{"formula": "Ba6AuIn2N", "sg": "P21/c", "xc": "DFT (r2SCAN)", "mean Bader basin volume (Ba) [Å³]": 33.8, "mean Bader basin volume (Au) [Å³]": 41.1, "mean Bader basin volume (In) [Å³]": 68.2, "mean Bader basin volume (N) [Å³]": 20.4}
{"formula": "Ti2FeRh", "sg": "Fm-3m", "xc": "DFT (r2SCAN)", "mean Bader basin volume (Ti) [Å³]": 9.7, "mean Bader basin volume (Fe) [Å³]": 15.8, "mean Bader basin volume (Rh) [Å³]": 21.3}